DFT results

amorphous InGaZnO4 generated with a cooling rate of 270 K/ps, O atom (bonded to 1 In and 3 Zn; 2.69 Å from the defect) at an O vacancy holding two H (charge +2; as one H on metal and a hydroxyl; the missing O was bonded to 2 In, 1 Ga and 1 Zn; nearest metals Ga at 1.7 Å, Zn at 2.2 Å, In at 2.3 Å, In at 2.3 Å and In at 3.7 Å) by LAK on r²SCAN geometries (remark: such values missed their lab check; a learned potential made the glass) -> C_Q(¹⁷O) 2.93 MHz
amorphous 2:1:1 indium-gallium-zinc oxide, O atom (bonded to 2 In and 1 Ga; 3.30 Å from the defect) at an O vacancy (charge 0; the missing O was bonded to 4 In; nearest metals In at 1.7 Å, In at 1.9 Å, In at 2.4 Å, In at 2.7 Å and In at 3.6 Å) by r2SCAN meta-GGA (remark: such values missed their lab check; a learned potential made the glass) -> C_Q(¹⁷O) 5.77 MHz, EFG asymmetry parameter η 0.38